DFT results

LaRu<sub>2</sub>B<sub>2</sub> (#70); revTPSS; density ρ 8.09 g/cm^3; density of states at the Fermi energy 0.43 per eV per atom
Ba2Gd2Cu2Ti2O11 (Pmc21); r2SCAN+U; density ρ 6.84 g/cm^3; signed distance to the hull of all other phases (positive above) -1 meV atom⁻¹
perovskite HoCrO<sub>3</sub>; r2SCAN+U; density ρ 8.14 g/cm^3; signed distance to the hull of all other phases (positive above) -60 meV atom⁻¹
RbAgSiTe<sub>3</sub> (#198); r2SCAN+rVV10; density ρ 4.60 g/cm^3; signed distance to the hull of all other phases (positive above) 88 meV atom⁻¹; cohesion energy 3.09 eV/atom
Ta<sub>9</sub>Ir<sub>8</sub>AuGa<sub>2</sub>Ge<sub>7</sub> (#44); r2SCAN; density ρ 13.71 g/cm^3; signed distance to the hull of all other phases (positive above) 19 meV atom⁻¹; cohesion energy 6.73 eV/atom
KMoO<sub>3</sub> (#221); r2SCAN; density ρ 5.06 g/cm^3; cohesion energy 5.22 eV/atom; density of states at the Fermi energy 0.214 per eV per atom
Fe<sub>3</sub>GaAl (#166); r2SCAN; density ρ 6.43 g/cm^3; signed distance to the hull of all other phases (positive above) 110 meV atom⁻¹; cohesion energy 4.16 eV/atom; density of states at the Fermi energy 0.47 per eV per atom
KTlY<sub>2</sub>Hg<sub>2</sub>Te<sub>6</sub> (#59); r2SCAN; density ρ 6.43 g/cm^3; signed distance to the hull of all other phases (positive above) 28 meV atom⁻¹; cohesion energy 3.16 eV/atom
MgSnVO3F3 (Pca21); r2SCAN; density ρ 4.93 g/cm^3; signed distance to the hull of all other phases (positive above) 37 meV atom⁻¹; cohesion energy 5.17 eV/atom
Bi<sub>2</sub>InO<sub>6</sub> (#136); r2SCAN; density ρ 8.27 g/cm^3; signed distance to the hull of all other phases (positive above) 43 meV atom⁻¹; cohesion energy 3.85 eV/atom; density of states at the Fermi energy 0.19 per eV per atom
GeSi2O6 (C2); r2SCAN; density ρ 3.21 g/cm^3; signed distance to the hull of all other phases (positive above) 29 meV atom⁻¹; cohesion energy 5.95 eV/atom
ZrRhBi (#186); r2SCAN; density ρ 10.21 g/cm^3; signed distance to the hull of all other phases (positive above) 29 meV atom⁻¹; cohesion energy 5.28 eV/atom